At the ωB97M-V/C-PCM//B3LYP-D4 with no outer waters level, the complexation equilibrium [Cd(H2O)7]²⁺ + H3SiO4⁻ ⇌ [Cd(H3SiO4)(H2O)5]⁺ + 2 H2O in water (ligand, in any protonation state: silicate) (remark: the same calculation in ωB97M-V/SMD missed its lab check) shows a log10 of the binding constant at 25 °C of 15.1. According to LC-ωPBE-D3(BJ)/SMD//B3LYP-D4 with no outer waters, the aqueous equilibrium [Fe(H3SiO4)(H2O)5]²⁺ + H3SiO4⁻ ⇌ [Fe(H3SiO4)2(H2O)4]⁺ + H2O (ligand, in any protonation state: silicate) (remark: the same calculation in ωB97M-V/SMD missed its lab check; the method's mean absolute error on like measurements is 8.8 log units) has a log10 of the binding constant at 25 °C of 17.7. According to LC-ωPBE-D3(BJ)/SMD//B3LYP-D4 with no outer waters, the aqueous equilibrium [YF5(H2O)]²⁻ + F⁻ ⇌ [YF6]³⁻ + H2O (remark: the same calculation in ωB97M-V/SMD missed its lab check; the method's mean absolute error on like measurements is 8.8 log units) has a log10 of the binding constant at 25 °C of 7.2. According to r2SCAN-D4/SMD//B3LYP-D4 with no outer waters, the aqueous equilibrium [Cu(H2O)6]²⁺ + C2H4O7P2⁴⁻ ⇌ [Cu(C2H5O7P2)(OH)(H2O)2]²⁻ + 3 H2O (ligand, in any protonation state: 1-hydroxyethane-1,1-diphosphonate) (remark: the same calculation in ωB97M-V/SMD missed its lab check; the method's mean absolute error on like measurements is 8.8 log units) has a log10 of the binding constant at 25 °C of 36.7. At the LC-ωPBE-D3(BJ)/SMD//B3LYP-D4 with no outer waters level, the aqueous equilibrium [Cu(C6H4O2)(H2O)2] + C6H4O2²⁻ ⇌ [Cu(C6H4O2)2]²⁻ + 2 H2O (ligand, in any protonation state: catecholate) (remark: the same calculation in ωB97M-V/SMD missed its lab check; the method's mean absolute error on like measurements is 8.8 log units; a ligand is largely a radical, so the oxidation state is only formal) shows a log10 of the binding constant at 25 °C of 27.9. According to ωB97M-V/SMD//B3LYP-D4 with 12 explicit outer waters, F⁻ binding to [ZnF(H2O)5]⁺ in water (giving [ZnF2(H2O)4] + H2O) (remark: this method missed its lab check; the method's mean absolute error on like measurements is 1.8 log units) has a log10 of the binding constant at 25 °C of 0.0 and a standard Gibbs energy of reaction at 25 °C of -0.1 kJ/mol. According to PBE0-D3(BJ)/SMD//B3LYP-D4 with 12 explicit outer waters, the binding of F⁻ to [ScF(H2O)5]²⁺ in aqueous solution to form [ScF2(H2O)4]⁺ and H2O (remark: the same calculation in ωB97M-V/SMD missed its lab check; the method's mean absolute error on like measurements is 2.2 log units) has a log10 of the binding constant at 25 °C of 8.6. According to ωB97M-V/SMD//B3LYP-D4 with 12 explicit outer waters, the ligand-exchange equilibrium [Cd(H2O)7]²⁺ + NH2OH ⇌ [Cd(NH2OH)(H2O)5]²⁺ + 2 H2O in water (ligand, in any protonation state: hydroxylamine) (remark: this method missed its lab check; the method's mean absolute error on like measurements is 1.8 log units) has a log10 of the binding constant at 25 °C of 2.3 and a standard Gibbs energy of reaction at 25 °C of -13.2 kJ/mol. According to ωB97M-V/SMD//B3LYP-D4 with 12 explicit outer waters, the replacement of H2O in [SnF4(H2O)2] by F⁻ to form [SnF5(H2O)]⁻ in aqueous solution (remark: this method missed its lab check; the method's mean absolute error on like measurements is 1.8 log units) has a log10 of the binding constant at 25 °C of 4.7 and a standard Gibbs energy of reaction at 25 °C of -26.9 kJ/mol. At the r2SCAN-D4/SMD//B3LYP-D4 with 12 explicit outer waters level, [VOF4(H2O)]2- + F- = [VOF5]3- + H2O (aqueous) (remark: the same calculation in ωB97M-V/SMD missed its lab check; the method's mean absolute error on like measurements is 1.9 log units) shows a log10 of the binding constant at 25 °C of -4.5. At the DLPNO-CCSD(T)/CBS//B3LYP-D4 plus ωB97M-V/SMD solvation with no outer waters level, the complex formation equilibrium [In(H2O)6]³⁺ + C2H7NO ⇄ [In(C2H7NO)(H2O)4]³⁺ + 2 H2O in aqueous medium (ligand, in any protonation state: ethanolamine) (remark: the same calculation in ωB97M-V/SMD missed its lab check; the method's mean absolute error on like measurements is 9.5 log units) shows a log10 of the binding constant at 25 °C of 9.7. At the ωB97M-V/SMD//B3LYP-D4 with 12 explicit outer waters level, the aqueous equilibrium [La(H2O)9]³⁺ + C3H2O4²⁻ ⇌ [La(C3H2O4)(H2O)8]⁺ + H2O (ligand, in any protonation state: malonate) (remark: this method missed its lab check; the method's mean absolute error on like measurements is 1.8 log units) shows a log10 of the binding constant at 25 °C of 5.6 and a standard Gibbs energy of reaction at 25 °C of -31.9 kJ/mol. According to DLPNO-CCSD(T)/CBS//B3LYP-D4 plus ωB97M-V/SMD solvation with no outer waters, the formation of [HfF2(H2O)6]²⁺ from [HfF(H2O)7]³⁺ and F⁻ in aqueous solution with release of H2O (remark: the same calculation in ωB97M-V/SMD missed its lab check; the method's mean absolute error on like measurements is 9.5 log units) has a log10 of the binding constant at 25 °C of 29.5. At the ωB97M-V/SMD//B3LYP-D4 with 12 explicit outer waters level, the aqueous equilibrium [La(H2O)9]³⁺ + C6H4O2²⁻ ⇌ [La(C6H4O2)(H2O)6]⁺ + 3 H2O (ligand, in any protonation state: catecholate) (remark: this method missed its lab check; the method's mean absolute error on like measurements is 1.8 log units) shows a log10 of the binding constant at 25 °C of 11.8 and a standard Gibbs energy of reaction at 25 °C of -67.2 kJ/mol. According to ωB97M-V/SMD//B3LYP-D4 with no outer waters, the formation of [TiCl2(H2O)4]²⁺ from [TiCl(H2O)5]³⁺ and Cl⁻ in aqueous solution with release of H2O (remark: this method missed its lab check; the method's mean absolute error on like measurements is 8.1 log units) has a log10 of the binding constant at 25 °C of 17.0 and a standard Gibbs energy of reaction at 25 °C of -97.0 kJ/mol. At the LC-ωPBE-D3(BJ)/SMD//B3LYP-D4 with no outer waters level, the solution-phase equilibrium C2H3O2⁻ + [Cu(H2O)6]²⁺ ⇌ [Cu(C2H3O2)(H2O)5]⁺ + H2O (solvent: water) (ligand, in any protonation state: acetate) (remark: the same calculation in ωB97M-V/SMD missed its lab check; the method's mean absolute error on like measurements is 8.8 log units) shows a log10 of the binding constant at 25 °C of 10.6. At the PBE0-D3(BJ)/SMD//B3LYP-D4 with 12 explicit outer waters level, the aqueous-phase ligand substitution [Ru(H2O)6]²⁺ + C3H2O4²⁻ → [Ru(C3H2O4)(H2O)4] + 2 H2O (ligand, in any protonation state: malonate) (remark: the same calculation in ωB97M-V/SMD missed its lab check; the method's mean absolute error on like measurements is 2.2 log units; a structure keeps a stray imaginary mode) shows a log10 of the binding constant at 25 °C of 9.8. At the PBE0-D3(BJ)/SMD//B3LYP-D4 with no outer waters level, the complexation equilibrium [Hg(H2O)6]²⁺ + C2H2N3⁻ ⇌ [Hg(C2H3N3)(OH)(H2O)]⁺ + 4 H2O in water (ligand, in any protonation state: 1,2,4-triazole) (remark: the same calculation in ωB97M-V/SMD missed its lab check; the method's mean absolute error on like measurements is 8.8 log units) shows a log10 of the binding constant at 25 °C of 26.0. According to DLPNO-CCSD(T)/CBS//B3LYP-D4 plus ωB97M-V/SMD solvation with no outer waters, the aqueous equilibrium [Au(H2O)2]⁺ + SO4²⁻ ⇌ [Au(SO4)(H2O)]⁻ + H2O (ligand, in any protonation state: sulfate) (remark: the same calculation in ωB97M-V/SMD missed its lab check; the method's mean absolute error on like measurements is 9.5 log units) has a log10 of the binding constant at 25 °C of 11.3. According to ωB97M-V/SMD//B3LYP-D4 with no outer waters, the solution-phase equilibrium C2H2N3⁻ + [Pd(H2O)4]²⁺ ⇌ [Pd(C2H3N3)(OH)(H2O)2]⁺ + H2O (solvent: water) (ligand, in any protonation state: 1,2,4-triazole) (remark: this method missed its lab check; the method's mean absolute error on like measurements is 8.1 log units) has a log10 of the binding constant at 25 °C of 23.5 and a standard Gibbs energy of reaction at 25 °C of -134.0 kJ/mol. According to r2SCAN-D4/SMD//B3LYP-D4 with no outer waters, the ligand exchange reaction [Ru(H2O)6]²⁺ + NH3 → [Ru(NH3)(H2O)5]²⁺ + H2O in water (remark: the same calculation in ωB97M-V/SMD missed its lab check; the method's mean absolute error on like measurements is 8.8 log units) has a log10 of the binding constant at 25 °C of 10.7. According to ωB97M-V/SMD//B3LYP-D4 with no outer waters, the ligand exchange reaction [Hg(H2O)6]²⁺ + C3H4N2 → [Hg(C3H4N2)(H2O)5]²⁺ + H2O in water (ligand, in any protonation state: pyrazole) (remark: this method missed its lab check; the method's mean absolute error on like measurements is 8.1 log units) has a log10 of the binding constant at 25 °C of 4.8 and a standard Gibbs energy of reaction at 25 °C of -27.4 kJ/mol. According to ωB97M-V/SMD//B3LYP-D4 with no outer waters, the aqueous equilibrium [CrF3(H2O)3] + F⁻ ⇌ [CrF4(H2O)2]⁻ + H2O (remark: this method missed its lab check; the method's mean absolute error on like measurements is 8.1 log units; a structure keeps a stray imaginary mode) has a log10 of the binding constant at 25 °C of 15.4 and a standard Gibbs energy of reaction at 25 °C of -87.8 kJ/mol. According to LC-ωPBE-D3(BJ)/SMD//B3LYP-D4 with no outer waters, the solution-phase equilibrium H2PO4⁻ + [In(H2PO4)(H2O)5]²⁺ ⇌ [In(H2PO4)2(H2O)4]⁺ + H2O (solvent: water) (ligand, in any protonation state: phosphate) (remark: the same calculation in ωB97M-V/SMD missed its lab check; the method's mean absolute error on like measurements is 8.8 log units) has a log10 of the binding constant at 25 °C of 8.1.